1. diamond-cubic Ge in Fd-3m, interstitial Co, at the measured lattice, charge +1, spin 1, about Td symmetry, nucleus: Co with 10 Ge at 2.52 to 2.85 Å, part of the defect and with the most spin: PBEsol on HSE06 geometries (remark: transition-metal guests' couplings missed their lab check; the orbital term is left out, and may be large) isotropic HFC a_iso for cobalt-59 -89.8 MHz, anisotropic ⁵⁹Co hyperfine parameter b (A∥ = a + 2b) 0.00 MHz